DFT results

MACE-MPA-0 (machine-learned potential) gives In6AlN6Sb (space group No. 160) a volume of 18 Å³/atom.
MACE-MPA-0 (machine-learned potential) predicts that RbCu2AgTeSe (space group No. 8) has a volume of 32 Å³/atom.